DFT results

According to ωB97M-V/SMD//B3LYP-D4, the third intermediate in the aqueous cleavage of the In-As bond of In(OH)2(H2O)-AsH2 (a cluster model of InAs) by acetic acid (3 further explicit waters, etchant at 1 mol/L, a path on which the metal first binds the new group; at this point: with the bond whole and a new group other than water on the metal) has a Wiberg bond order (WBO) of the indium–arsenic bond to the leaving group of 0.51, an IAO partial charge of the central In of 1.43 e and an IAO partial charge of the leaving arsenic atom of 0.30 e.
At the ωB97M-V/SMD//B3LYP-D4 level, the first intermediate on the reaction profile for In-As bond breaking in water with H3PO4 as the etchant (InAs represented by the InCl2(H2O)-AsH2 cluster) (3 further explicit waters, etchant at 1 mol/L, a path on which the metal first binds the new group; at this point: with the bond whole and a new group other than water on the metal) shows a Wiberg bond order (WBO) of the indium–arsenic bond to the leaving group of 0.95, an IAO partial charge of the central In of 1.02 e and an IAO partial charge of the leaving arsenic atom of -0.12 e.
At the ωB97M-V/SMD//B3LYP-D4 level, the third intermediate in the aqueous oxidation of the In-As bond of In(OH)2(H2O)-AsH2 (a cluster model of InAs) by H2O2 with H3O⁺ (3 further explicit waters, etchant at 1 mol/L, its parts already together, multistep oxidation; at this point: with the bond whole and a new group other than water on the metal after the oxidant has split) shows a Wiberg bond order (WBO) of the indium–arsenic bond to the leaving group of 0.62, an IAO partial charge of the central In of 1.45 e and an IAO partial charge of the leaving arsenic atom of 0.81 e.
According to ωB97M-V/SMD//B3LYP-D4, the second intermediate along the pathway by which HF breaks the In–As bond of In(OH)2(H2O)-AsH2 (a cluster representing InAs) in water (3 further explicit waters, etchant at 1 mol/L, a path on which the metal first binds the new group; at this point: with the bond whole and a new group other than water on the metal) has a Wiberg bond order (WBO) of the indium–arsenic bond to the leaving group of 0.50, an IAO partial charge of the central In of 1.51 e, an IAO partial charge of the leaving arsenic atom of 0.30 e and a Wiberg bond order (WBO) of the new indium–fluorine bond of 0.43.